Calculated properties

bare TiN(100) following chlorine adsorption, 5.6 × 10¹⁴ cm⁻² Cl added, 0.71 nm² cell
functional: r2SCAN+rVV10
remark: from a provisional projection
⟨ICOHP⟩ of Cl–Ti bonds, added Cl bound to 1 Ti: -4.84 eV
average covalent bond order ICOBI between Cl and Ti for newly added Cl bonded to 1 Ti: 0.97